formula, system, method, remark, "most negative segregation energy among the sites, from the most stable site in bulk Rh (negative = attractive) [eV]"
S in fcc Rh (at the Σ3 (112)[1-10] STGB), solute coverage of 1.41 nm⁻², RPBE, the same calculation in r2SCAN missed its lab check, -1.16